Formula, Space group, Case, Theory, "d_min(Mo–Se), q = +2 [angstrom]", Displacement of Mo from the lattice site in charge state +2 [angstrom], "d_min(Mo–Se), q = +1 [angstrom]", Displacement of Mo from the lattice site in charge state +1 [angstrom], "d_min(Mo–Se), q = -1 [angstrom]", Displacement of Mo from the lattice site in charge state -1 [angstrom]
cubic MgZn₇Se₈, No. 216, "Mo(Mg), an ordered alloy", DD-RSH-CAM, 2.41, 0.02, 2.49, 0.15, 2.57, 0.18